Within r²SCAN, hexagonal Fe2Co7 [No. 189] is found to have a magnetization M of 2.0 μB/atom.
Within r2SCAN-L, triclinic V9O17 [No. 2] (+0.75% biaxial strain in the (001) plane) is found to have a magnetization M of 0.4 μB/atom.
orthorhombic Li5MnPt6 [No. 71] was studied in r²SCAN (remark: not the ground state), where its magnetization M equals 0.4 μB/atom.
Within BEEF-vdW, rutile VO2 [P42/mnm] (-3% uniaxial strain along [110]) is found to have a magnetization M of 0.3 μB/atom.
Within GGA-PBEsol, wolframite-type NiMoO4 (-1% biaxial strain in the (001) plane) is found to have a magnetization M of 0.3 μB/atom.
Within GGA-PBEsol, rhombohedral VCrO2 [No. 166] (on the lattice of VMoO2) is found to have a magnetization M of 0.7 μB/atom.
CoPtAgAl3 [I4/mmm] was studied in r²SCAN, where its magnetization M equals 0.2 μB/atom.
Within r²SCAN, cubic Cu6SiO8 [No. 216] is found to have a magnetization M of 0.4 μB/atom.
Within PBEsol+SOC, L21 CrCo2Ge is found to have a magnetization M of 1.0 μB/atom.
Within TM, tetragonal MgMn4Se2Te3 [No. 119] (spins ferromagnetic) is found to have a magnetization M of 2.0 μB/atom.
Within GGA-PBEsol, elpasolite Cs2KCrF6 is found to have a magnetization M of 0.3 μB/atom.
CaMnIrGe2 [I-4m2] was studied in PBEsol+SOC, where its magnetization M equals 0.5 μB/atom.
Within r2SCAN+rVV10, rhombohedral Fe3Ni [No. 166] is found to have a magnetization M of 2.3 μB/atom.
orthorhombic Ru6Cd5P [No. 71] (at 20 GPa) was studied in AM05, where its magnetization M equals 0.0 μB/atom.
rhombohedral EuCa6 [No. 148] was studied in HSE, where its magnetization M equals 1.2 μB/atom.
Within DFT-LDA, tetragonal Pd9Ni2Au [No. 123] is found to have a magnetization M of 0.2 μB/atom.